According to AFQMC on cohesion (with the RPA's size correction), LiBeAs (space group P4/nmm, tetragonal) has an E_coh (AFQMC) of 3.28 eV/atom and a relative correlation contribution to the cohesive energy of 38 %.
At the AFQMC on cohesion (with the RPA's size correction) level, α-LiAlO2 (space group R-3m) shows an E_coh (AFQMC) of 5.70 eV/atom and a relative correlation contribution to the cohesive energy of 30 %.